DFT results

orthorhombic TiPdAg₂ (Pmmn) | GGA-PBEsol | volume: 15.7 Å³/atom
Cu6SeS3 (R3) | r2SCAN meta-GGA | volume: 15.5 Å³/atom
orthorhombic BeZn₃Se₂Te₂ (Pmm2) | GGA-PBEsol | volume: 23.6 Å³/atom
tetragonal HfTi₂Ga (P4/mmm) | DFT-LDA | volume: 16.3 Å³/atom
tetragonal In₂GaAsSb₂ (P4̄m2) | GGA-PBEsol | volume: 30.4 Å³/atom
MnPt5 (Cmmm) | r2SCAN meta-GGA | volume: 15.1 Å³/atom
hexagonal TaSnSe₂ (P6̄m2), -0.75% [11̄00] uniaxial strain | MACE-MPA-0 (machine-learned potential) | volume: 24.0 Å³/atom
orthorhombic ScGe₂ (Cmcm) | r2SCAN+D3(BJ) | volume: 18.0 Å³/atom
tetragonal In₄Sb₃Se (I4̄2m) | r2SCAN meta-GGA | volume: 35.1 Å³/atom
Si4C3Ge (P-43m), at 6 GPa | r2SCAN meta-GGA | volume: 12.2 Å³/atom
Ca4RuIrRh2N4 (Fmmm) | r2SCAN+SOC | volume: 15.8 Å³/atom
LiYPtSn (F-43m) | rMS-RPBEl | volume: 18.8 Å³/atom
orthorhombic PbLaAgSeTe₂ (Cmcm) | PET-OMAD-S (machine-learned potential) | volume: 28.7 Å³/atom
Cd5HgSe4Te2 (P3m1) | HSE06 hybrid DFT | volume: 31.1 Å³/atom
Cu3Au-type Pt₃Cd | DFT-LDA | volume: 15.4 Å³/atom
monoclinic Cd₂Mg₂SeS₃ (C2) | HSE06 hybrid DFT | volume: 24.9 Å³/atom
trigonal GaBNP (P3m1), (101̄0) biaxial strain, ε = -4.5% | GGA-PBEsol | volume: 10.9 Å³/atom
tetragonal YZr₂N₃ (I4/mmm), (001) biaxial strain, ε = -0.5% | r2SCAN meta-GGA | volume: 12.7 Å³/atom
Na2MgZrS4 (P2/m) | r2SCAN meta-GGA | volume: 20.1 Å³/atom
MgHgS2 (R-3m), at 2 GPa | vdW-DF-C09 | volume: 22.6 Å³/atom
cubic Nb₆PtAu (Pm3̄) | GGA-PBEsol | volume: 17.1 Å³/atom
TaV2W2Mo (Amm2) | r2SCAN meta-GGA | volume: 15.3 Å³/atom
ThSe2Cl2 (C2/m), +3% biaxial strain in the (001) plane | r2SCAN+D3(BJ) | volume: 30.7 Å³/atom
rhombohedral SrGaB₂O₆ (R3̄), (0001) biaxial strain, ε = +0.5% | r2SCAN meta-GGA | volume: 11.4 Å³/atom